1. amorphous Si3N4 with surface densities of 4.3 NH2 and 4.3 NH per nm², reaction N-H* + WCl5 → N-WCl4* + HCl, cell footprint 1.16 nm²: r²SCAN+rVV10 (remark: its edge-sharing tetrahedra may be unusually reactive; one patch of a glass that a learned potential made; other bonds change too; the slab has a lower form) d(W–N) of the new bond in the product 1.73 Å